| Formula | Theory | Remark | Log10 of the forward rate constant in s⁻¹ (200 °C) | Log10 of the forward rate constant in s⁻¹ (300 °C) | Log10 of the forward rate constant in s⁻¹ (400 °C) | Log10 of the backward rate constant in s⁻¹ (300 °C, per site at unit coverages) |
|---|---|---|---|---|---|---|
| CHC(O)CCHO(a) → CC(O)CCHO(a) + H(a) on the Ir(100) facet | harmonic transition-state theory on optB88-vdW//rev-vdW-DF2 | the same calculation in rev-vdW-DF2 missed its lab check on barriers | 2.9 | 4.7 | 6.1 | 6.5 |